DFT results

Formula; Symmetry; Case; Theory; Remark; Result
NbSi; #63; -; PBEsol+DMFT; -; "largest lasting moment of a d shell in the paramagnet 0.041 μB; largest instantaneous moment of a d shell 1.724 μB; mass enhancement of the quasiparticles 1.094"
Pt2Mo-type VNi2; Immm; -; PBEsol+DMFT; -; "largest lasting moment of a d shell in the paramagnet 0.232 μB; largest instantaneous moment of a d shell 1.900 μB; mass enhancement of the quasiparticles 1.397"
Ni3S; #63; +4.5% (001) biaxial strain; PBEsol+DMFT; -; "largest lasting moment of a d shell in the paramagnet 0.270 μB; largest instantaneous moment of a d shell 1.014 μB; mass enhancement of the quasiparticles 1.965"
Ni3Sb; Pm-3m; -; PBEsol+DMFT; -; "largest lasting moment of a d shell in the paramagnet 0.089 μB; largest instantaneous moment of a d shell 0.982 μB; mass enhancement of the quasiparticles 1.488"
HfTiZnGa; #119; -; PBEsol+DMFT; -; "largest lasting moment of a d shell in the paramagnet 0.338 μB; largest instantaneous moment of a d shell 1.675 μB; mass enhancement of the quasiparticles 1.216"
MnSn; #191; -; PBEsol+DMFT; -; "largest lasting moment of a d shell in the paramagnet 2.548 μB; largest instantaneous moment of a d shell 2.982 μB"
K2LaRuO6; #225; -; PBEsol+DMFT; -; "largest lasting moment of a d shell in the paramagnet 0.507 μB; largest instantaneous moment of a d shell 1.761 μB; mass enhancement of the quasiparticles 1.278"
Hf2VS2Se3Te; #8; -; PBEsol+DMFT; -; "largest lasting moment of a d shell in the paramagnet 1.098 μB; largest instantaneous moment of a d shell 2.039 μB; mass enhancement of the quasiparticles 2.033"
Mo3Rh2Co; #187; external pressure of 2 GPa; PBEsol+DMFT; -; "largest lasting moment of a d shell in the paramagnet 0.390 μB; largest instantaneous moment of a d shell 1.779 μB; mass enhancement of the quasiparticles 1.344"
WV2C2Si; #194; -; PBEsol+DMFT; -; "largest lasting moment of a d shell in the paramagnet 0.240 μB; largest instantaneous moment of a d shell 1.804 μB; mass enhancement of the quasiparticles 1.205"
HfV2Ga4; I4/mmm; -; PBEsol+DMFT; -; "largest lasting moment of a d shell in the paramagnet 0.218 μB; largest instantaneous moment of a d shell 1.896 μB; mass enhancement of the quasiparticles 1.243"
PdAg; #59; at the lattice parameters of AuAg; PBEsol+DMFT; -; "largest lasting moment of a d shell in the paramagnet 0.021 μB; largest instantaneous moment of a d shell 0.596 μB; mass enhancement of the quasiparticles 1.052"
TaFe2Ni; P4/mmm; at 2.5 GPa; PBEsol+DMFT; -; "largest lasting moment of a d shell in the paramagnet 0.847 μB; largest instantaneous moment of a d shell 1.917 μB; mass enhancement of the quasiparticles 2.096"
V5Ni; Cmmm; -; PBEsol+DMFT; -; "largest lasting moment of a d shell in the paramagnet 0.297 μB; largest instantaneous moment of a d shell 1.938 μB; mass enhancement of the quasiparticles 1.333"
Zr2TiCo6Sn3; #71; -; PBEsol+DMFT; -; "largest lasting moment of a d shell in the paramagnet 0.596 μB; largest instantaneous moment of a d shell 1.587 μB; mass enhancement of the quasiparticles 2.146"
ordered HfTa0.5Nb0.5Ge; #115; -; PBEsol+DMFT; -; "largest lasting moment of a d shell in the paramagnet 0.057 μB; largest instantaneous moment of a d shell 1.693 μB; mass enhancement of the quasiparticles 1.025"
rutile VO2; -; -; PBEsol+DMFT; -; "largest lasting moment of a d shell in the paramagnet 0.650 μB; largest instantaneous moment of a d shell 1.575 μB; mass enhancement of the quasiparticles 2.022"
Fe3CoNi2Ge2; #69; -; PBEsol+DMFT; -; "largest lasting moment of a d shell in the paramagnet 1.831 μB; largest instantaneous moment of a d shell 2.314 μB"
A15 Fe; -; -; PBEsol+DMFT; -; "largest lasting moment of a d shell in the paramagnet 1.855 μB; largest instantaneous moment of a d shell 2.409 μB; mass enhancement of the quasiparticles 4.633"
CoTe5; #10; -; PBEsol+DMFT; -; "largest lasting moment of a d shell in the paramagnet 0.344 μB; largest instantaneous moment of a d shell 1.358 μB; mass enhancement of the quasiparticles 1.283"
SrCdCu4O6; Pmm2; +3.6% biaxial strain in the (001) plane; PBEsol+DMFT; -; "largest lasting moment of a d shell in the paramagnet 0.831 μB; largest instantaneous moment of a d shell 0.936 μB"
LiMn2GaO4; #121; -; PBEsol+DMFT; not the ground state; "largest lasting moment of a d shell in the paramagnet 4.815 μB; largest instantaneous moment of a d shell 4.833 μB"
SrPd2As2; #69; -; PBEsol+DMFT; -; "largest lasting moment of a d shell in the paramagnet 0.017 μB; largest instantaneous moment of a d shell 0.703 μB; mass enhancement of the quasiparticles 1.021"
Ni3In; P63/mmc; +4.5% biaxial strain in the (11-20) plane, other dimensions held; PBEsol+DMFT; -; "largest lasting moment of a d shell in the paramagnet 0.237 μB; largest instantaneous moment of a d shell 1.016 μB; mass enhancement of the quasiparticles 2.077"
Ru5Ge; #10; uniaxially strained by +2% along [010]; PBEsol+DMFT; -; "largest lasting moment of a d shell in the paramagnet 0.236 μB; largest instantaneous moment of a d shell 1.587 μB; mass enhancement of the quasiparticles 1.233"
B27 TiSi; -; -1% (001) biaxial strain; PBEsol+DMFT; -; "largest lasting moment of a d shell in the paramagnet 0.039 μB; largest instantaneous moment of a d shell 1.638 μB; mass enhancement of the quasiparticles 1.135"
TaVSi2As2; #99; -; PBEsol+DMFT; -; "largest lasting moment of a d shell in the paramagnet 0.120 μB; largest instantaneous moment of a d shell 1.798 μB; mass enhancement of the quasiparticles 1.105"
Heusler Co2MnGa; -; uniaxially strained by +0.8% along [110]; PBEsol+DMFT; -; "largest lasting moment of a d shell in the paramagnet 3.286 μB; largest instantaneous moment of a d shell 3.500 μB"
ZrTaNb2; #225; -; PBEsol+DMFT; -; "largest lasting moment of a d shell in the paramagnet 0.193 μB; largest instantaneous moment of a d shell 1.768 μB; mass enhancement of the quasiparticles 1.082"
La3FeSb; #99; -; PBEsol+DMFT; -; "largest lasting moment of a d shell in the paramagnet 0.142 μB; largest instantaneous moment of a d shell 1.663 μB; mass enhancement of the quasiparticles 1.072"
Heusler NbCo2Al; -; -; PBEsol+DMFT; -; "largest lasting moment of a d shell in the paramagnet 0.575 μB; largest instantaneous moment of a d shell 1.709 μB; mass enhancement of the quasiparticles 2.071"
CrB-type NbB; -; -; PBEsol+DMFT; -; "largest lasting moment of a d shell in the paramagnet 0.000 μB; largest instantaneous moment of a d shell 1.683 μB; mass enhancement of the quasiparticles 1.068"